{"compound": "Ba2Cu2FeF11", "space_group": "P32", "method": "r2SCAN+U shifted to the HSE06 gap", "direct absorption onset at α = 1 μm⁻¹ [eV]": 4.84, "calculated onset–gap separation (E_onset − E_gap) [eV]": 0.00, "direct absorption onset at α = 10 μm⁻¹ [eV]": 5.60, "absorption coefficient at 589 nm from direct transitions [per μm]": 0.00, "photovoltaic efficiency limit of a 0.5 μm film from direct optical transitions [%]": 0.0}
{"compound": "indium(II) bromide", "space_group": "Pnna, no. 52", "method": "r2SCAN+rVV10 shifted to the HSE06 gap", "direct absorption onset at α = 1 μm⁻¹ [eV]": 3.24, "calculated onset–gap separation (E_onset − E_gap) [eV]": 0.44, "direct absorption onset at α = 10 μm⁻¹ [eV]": 3.65, "absorption coefficient at 589 nm from direct transitions [per μm]": 0.00, "photovoltaic efficiency limit of a 0.5 μm film from direct optical transitions [%]": 3.2}
{"compound": "ordered Rb1.5K0.5TeO3", "space_group": "P-3m1, no. 164", "method": "r2SCAN shifted to the HSE06 gap", "direct absorption onset at α = 1 μm⁻¹ [eV]": 4.89, "calculated onset–gap separation (E_onset − E_gap) [eV]": 0.17, "direct absorption onset at α = 10 μm⁻¹ [eV]": 4.95, "absorption coefficient at 589 nm from direct transitions [per μm]": 0.00, "photovoltaic efficiency limit of a 0.5 μm film from direct optical transitions [%]": 0.0}
{"compound": "B3N3H12", "space_group": "Pbcm, no. 57", "method": "r2SCAN+rVV10 shifted to the HSE06 gap", "direct absorption onset at α = 1 μm⁻¹ [eV]": 7.44, "calculated onset–gap separation (E_onset − E_gap) [eV]": 0.14, "direct absorption onset at α = 10 μm⁻¹ [eV]": 7.92, "absorption coefficient at 589 nm from direct transitions [per μm]": 0.00, "photovoltaic efficiency limit of a 0.5 μm film from direct optical transitions [%]": 0.0}
{"compound": "C14H18N4O12Zn", "space_group": "P-1, no. 2", "method": "r2SCAN+rVV10 shifted to the HSE06 gap", "direct absorption onset at α = 1 μm⁻¹ [eV]": 4.44, "calculated onset–gap separation (E_onset − E_gap) [eV]": 0.61, "direct absorption onset at α = 10 μm⁻¹ [eV]": 5.21, "absorption coefficient at 589 nm from direct transitions [per μm]": 0.00, "photovoltaic efficiency limit of a 0.5 μm film from direct optical transitions [%]": 0.0}
{"compound": "Rb3DyV2O8", "space_group": "P-3m1, no. 164", "method": "r2SCAN shifted to the HSE06 gap", "remark": "4f levels left out", "direct absorption onset at α = 1 μm⁻¹ [eV]": 5.10, "calculated onset–gap separation (E_onset − E_gap) [eV]": 0.13, "direct absorption onset at α = 10 μm⁻¹ [eV]": 5.39, "absorption coefficient at 589 nm from direct transitions [per μm]": 0.00, "photovoltaic efficiency limit of a 0.5 μm film from direct optical transitions [%]": 0.0}
{"compound": "C10H10Br2Cl4CoN2", "space_group": "P-1, no. 2", "method": "r2SCAN+rVV10 shifted to the HSE06 gap", "direct absorption onset at α = 1 μm⁻¹ [eV]": 3.75, "calculated onset–gap separation (E_onset − E_gap) [eV]": 0.37, "direct absorption onset at α = 10 μm⁻¹ [eV]": 5.32, "absorption coefficient at 589 nm from direct transitions [per μm]": 0.00, "photovoltaic efficiency limit of a 0.5 μm film from direct optical transitions [%]": 0.7}
{"compound": "LiSrAcS3", "space_group": "P21/m", "method": "r2SCAN+rVV10 shifted to the HSE06 gap", "direct absorption onset at α = 1 μm⁻¹ [eV]": 3.52, "calculated onset–gap separation (E_onset − E_gap) [eV]": 0.77, "direct absorption onset at α = 10 μm⁻¹ [eV]": 4.18, "absorption coefficient at 589 nm from direct transitions [per μm]": 0.00, "photovoltaic efficiency limit of a 0.5 μm film from direct optical transitions [%]": 1.8}